DFT results

Formula; Symmetry; System; Theory; Remark; Result
reduced-density amorphous InGaZnO4 (ρ = 5.24 g cm⁻³); -; "O atom (neighbours Ga at 1.85 Å (which has 4 O), Ga at 1.93 Å (5 O), Zn at 2.12 Å (4 O), In at 2.25 Å (6 O); 3.6 Å from the defect) at an O vacancy (charge 0; the missing O was bonded to 2 In and 1 Ga; nearest metals In at 1.7 Å, In at 1.8 Å, Ga at 2.2 Å, Ga at 2.9 Å and In at 3.4 Å)"; r2SCAN meta-GGA; "not checked against measurements; a learned potential made the glass; with the core hole its sign may differ"; "initial-state chemical shift of the O 1s binding energy from its mean in the defect-free film -0.06 eV; initial-state oxygen 1s core-electron binding energy minus that of the same atom without the defect -0.61 eV"
elementary step *NH → *H + *N on Mo(110); -; -; harmonic transition-state theory on rev-vdW-DF2; this method missed its lab check on barriers; "lg(k_fwd/s⁻¹) at 200 °C 2.6; lg(k_fwd/s⁻¹) at 300 °C 4.5; lg(k_fwd/s⁻¹) at 400 °C 5.9; base-10 logarithm of the per-site reverse rate constant in s⁻¹ at 300 °C and unit coverages 1.8"
an isolated pair of neutral H and Fe atoms; -; lowest electronic state found, spin-unrestricted; scalar-relativistic r²SCAN; -; "number of spin-up minus spin-down electrons with the atoms 0.05 Å apart 3; number of spin-up minus spin-down electrons with the atoms 0.07 Å apart 3; number of spin-up minus spin-down electrons with the atoms 0.1 Å apart 3; number of spin-up minus spin-down electrons with the atoms 0.125 Å apart 3; number of spin-up minus spin-down electrons with the atoms 0.15 Å apart 3; number of spin-up minus spin-down electrons with the atoms 0.2 Å apart 3"
β-Ga2O3 film (C2/m phase, (-201) orientation, free-standing, 6 cation layers); -; indexed on a 12.2 × 3.0 × 5.8 Å cell, 2×1 cell, with 2 HCl taken up on each face per 45 Å² cell; r²SCAN+rVV10; not checked against measurements; "mean bond length in cation plane 1 from each surface, averaged over both sides 1.972 Å; mean bond length in cation plane 2 from each surface, averaged over both sides 1.923 Å; mean bond length in cation plane 3 from each surface, averaged over both sides 1.932 Å"
4H-SiC; P63mc; F on C's site next to P on Si's site, 4H polytype, charge +1, spin 1/2, on the hexagonal site of Si and the quasi-cubic site of C, about C1 symmetry, nucleus: Si with 4 C at 1.88 to 1.89 Å, 2.94 Å from the atom with the most spin; r²SCAN on HSE06 geometries; -; N↑ − N↓ in the atom's Voronoi cell 0.027 electrons
dissociative electron attachment to gas-phase CBr2I2 yielding CBrI2⁻ + Br; -; -; r²SCAN-D4//ωB97X-D3(BJ); not checked against measurements; thermodynamic threshold (T = 0 K) -0.35 eV
O-site F dopant in amorphous InGaZnO (In/Ga/Zn = 3/2/1); -; at an O site originally bonded to Ga at 1.82 Å, Zn at 1.88 Å, In at 2.14 Å, Fermi level at the conduction band minimum, against ½F2 and ½O2; HSE06 (relaxed in HSE06); "a learned potential made the glass; not checked against measurements; one site in one model"; "formation energy at charge +1 -0.89 eV; formation energy at charge -1 0.75 eV"
low quartz (SiO2); -; As-Mg pair (AsSi–MgSi), charge 0, spin 1/2, about C1 symmetry; HSE06 hybrid DFT; HSE06, which gave the structure, may spread the hole too far; "spin population summed over all As atoms 0.00 electrons; spin population summed over all Mg atoms -0.01 electrons; spin population summed over all O atoms 1.01 electrons; spin population summed over all Si atoms 0.00 electrons"
C on Se's site in free-standing monolayer SnSe (puckered); -; -; HSE06 hybrid DFT; "one charge is never the lowest in HSE06 (negative U); an unsure charge correction; such values missed their lab check"; "charge-state transition level (-1/-2) referenced to the VBM 0.93 eV; charge-state transition level (-1/-2) under the CBM 0.67 eV; CTL (-1/-2) w.r.t. vacuum -3.84 eV"
hydroxylated α-Al2O3(0001), with 15.3 bridging OH per nm²; -; Hf atom (bonded to 4 O, and to O of the surface) of intact adsorbed Hf(OiPr)4, coverage 0.73 per nm²; HSE06 ΔSCF on r²SCAN+rVV10 geometries; "its lab check passed, but had no case like this; its calibration, in a metal, may not carry over; less sure for a transition metal in a compound"; Hf 4f7/2 core ionization energy (relative to the vacuum level of the surface with no adsorbate, calibrated using one experimental peak) 20.75 eV
Sr2Rh; Fm-3m; r2SCAN structure; PBEsol + Boltzmann transport with a constant mean free path; "not checked against measurements; the lattice has imaginary phonons at 295 K in one or more functionals"; "transverse Lorentz-force magnetoresistance Δρ/ρ (mean over three axes, B × MFP = 100 T nm) 0.38 %; transverse Lorentz-force magnetoresistance Δρ/ρ (mean over three axes, B × MFP = 1000 T nm) 24 %; three-axis-averaged longitudinal orbital magnetoresistance at Bλ = 100 T·nm 0.65 %; three-axis-averaged longitudinal orbital magnetoresistance at Bλ = 1000 T·nm 28 %"
amorphous HfO2 with 6.7 OH per nm²; -; reaction O-H* + B2H6 → O-B2H5* + H2, 1.19 nm² cell; optB88-vdW//r²SCAN+rVV10; "r2SCAN+rVV10 missed its lab check on barriers; a lower path may exist; one patch of a glass that a learned potential made; other bonds change too"; "activation energy Ea referenced to the adsorbed state 0.84 eV; transition-state energy relative to the separated reactants 0.23 eV; highest energy barrier from a minimum lying on the path itself 1.09 eV"
clean TiN(100) surface; -; "reaction [C2H3O2]* + MoO2Cl2 → Cl* + [C2H3O2]MoO2Cl* at a full inhibitor layer of acetic acid (bound by AcOH → C2H3O2* + ½ H2; 5.6 per nm²), 1.78 nm² cell, gas at 10 Pa"; transition-state theory on optB88-vdW//r²SCAN+rVV10; "not checked against measurements; from a constrained structure, not a true saddle; in the adsorbed product the ligand only bridges to the surface; the adsorbed precursor is ionized, so this holds only at about one per cell; the product can fall back, so it assumes a further step that takes 1 s; with estimated vibrations"; "log10 of the net turnover frequency in s⁻¹ at 250 °C, neglecting competing reactions -15.1; log10 of the net turnover frequency in s⁻¹ at 400 °C, neglecting competing reactions -15.1; log10 of the net turnover frequency in s⁻¹ at 550 °C, neglecting competing reactions -15.1"
TiSi2O6 glass; -; one H2 molecule, at one cell's lowest site, centred 3.01 Å from the nearest atom of the undisturbed glass, closest contact H to O 2.72 Å, at rest; r²SCAN+rVV10; a learned potential made the glass; "QTAIM charge of the molecule 0.00 e; intramolecular bond distance 0.748 Å; largest single-atom displacement of the glass network 0.06 Å; glass deformation energy E_def 0.00 eV"
gaseous SnMe3(NSi2H6)⁺; -; doublet, cation of: (disilylamido)trimethyltin; ωB97X-D3(BJ); -; zero-point energy 4.499 eV
RuI3; Pmmn; -; RPBE//rev-vdW-DF2; on a k-mesh that can miss the band edges; calculated band gap 0.10 eV